Calculated properties

indium aluminum nitride (In2AlN3) in #36, Mg-for-Al substitution (Mg_Al) by r²SCAN, against HSE06's band edges => acceptor level above the VBM 0.50 eV, depth of the defect's deepest level from the nearer band edge 0.50 eV